crystal & symmetry & case & theory & result & experiment \\
\hline
Sn2Al4Ac3 & No. 12 & - & r²SCAN & field gradient Vzz (Sn) -6.93 ×10²¹ V/m²; field gradient's asymmetry (Sn) 0.00 & - \\
La2AlSi3 & Imm2 & - & r²SCAN & resistivity times mean free path along worst axis 28.3 ×10⁻¹⁶ Ω m² & - \\
Ir2UGd & No. 11 & 193Ir Mössbauer resonance & r²SCAN & mean isomer shift against Ir metal 2.64 mm/s & - \\
C4H12GaNO & No. 14 & - & HSE & calculated least direct gap 6.03 eV; calculated band gap with spin-orbit coupling 6.00 eV & - \\
MnNaCs2O4 & No. 11 & - & r²SCAN+U & quadrupole coupling size (Mn) 5.05 MHz; highest NQR line (Mn) 1.41 MHz & - \\
InZn5 & No. 12 & - & r²SCAN & interband ε2 (0.5 eV) 70; interband ε2 (0.75 eV) 55; interband ε2 (1 eV) 42; interband ε2 (1.25 eV) 39; interband ε2 (1.5 eV) 32; interband ε2 (2 eV) 30 & - \\
LiAc4PtO8 & Cmmm & - & r²SCAN & net magnetic moment 0.00 μB per atom & - \\
Fe3C & P6322 & - & r²SCAN & density 7.33 g/cm³ & Fe3C (cementite, Pnma): density = 7.694 g/cm³ \\
CaBa3Sb2O9 & No. 164 & - & r²SCAN & calculated band gap 1.86 eV & - \\
Sc6C2PS3 & No. 12 & - & r²SCAN & nearest neighbours (Sc–C) 2.36 Å; nearest neighbours (Sc–P) 2.55 Å; nearest neighbours (Sc–S) 2.55 Å & - \\
Ba2Sc2B4O11 & No. 15 & - & r²SCAN & bulk modulus 101 GPa & - \\
Mn9Mo2Hf & No. 8 & - & r²SCAN & mean Bader basin volume (Hf) 15.0 Å³; mean Bader basin volume (Mo) 17.0 Å³; mean Bader basin volume (Mn) 13.2 Å³ & - \\
BiIn6Mg2 & No. 12 & - & r²SCAN & mean Bader charge (Mg) 1.38 e; mean Bader charge (In) -0.32 e; mean Bader charge (Bi) -0.82 e & - \\
LaNiIrSnP & P4/nmm & - & r²SCAN & mean Bader charge (La) 1.53 e; mean Bader charge (Ni) -0.52 e; mean Bader charge (Ir) -0.48 e; mean Bader charge (Sn) -0.12 e; mean Bader charge (P) -0.40 e & - \\
VTiSr2O6 & No. 12 & - & r²SCAN+U & mean Bader charge (Sr) 1.63 e; mean Bader charge (Ti) 2.36 e; mean Bader charge (V) 2.23 e; mean Bader charge (O) -1.31 e & - \\
BiYGeO5 & No. 61 & - & r²SCAN & electrons per atom (filled shells, Y 4d) 1.1; band centre from the valence band top (filled shells, Y 4d) -2.64 eV; electrons per atom (filled shells, Bi 6s) 1.7; band centre from the valence band top (filled shells, Bi 6s) -7.73 eV; electrons per atom (filled shells, Bi 6p) 1.4; band centre from the valence band top (filled shells, Bi 6p) -3.12 eV & - \\
FeRb2Te3O12 & No. 166 & - & r²SCAN & hole mass (in the ab plane) 3.1 m_e & - \\
HfRuIrZn & F-43m & - & r²SCAN & calculated band gap with spin-orbit coupling 0.00 eV & - \\
RhAg2TlF6 & No. 148 & - & r²SCAN & calculated least direct gap 2.16 eV; calculated band gap with spin-orbit coupling 1.87 eV & - \\
Y2LaSi4 & No. 71 & - & r²SCAN & electrons per atom (filled shells, Si 3p) 2.9; band centre from the Fermi level (filled shells, Si 3p) -3.49 eV & - \\
TiCs3F7 & No. 127 & - & r²SCAN & nearest neighbours (Ti–F) 1.87 Å; nearest neighbours (Cs–F) 2.98 Å & - \\
pyrochlore thulium titanate & - & - & r²SCAN & distance to the next valence band 0.00 eV & - \\
In3PtRh2Y3 & No. 189 & - & r²SCAN & field gradient Vzz (Y) -2.51 ×10²¹ V/m²; field gradient's asymmetry (Y) 0.27; field gradient Vzz (Rh) 12.0 ×10²¹ V/m²; field gradient's asymmetry (Rh) 0.00; field gradient Vzz (In) 2.75 ×10²¹ V/m²; field gradient's asymmetry (In) 0.28 & - \\
InPbRbBr6 & No. 163 & - & r²SCAN+rVV10 & energy above hull 45 meV/atom; cohesive energy 2.94 eV/atom; density 4.37 g/cm³; formation energy with spin-orbit coupling -1.189 eV/atom & - \\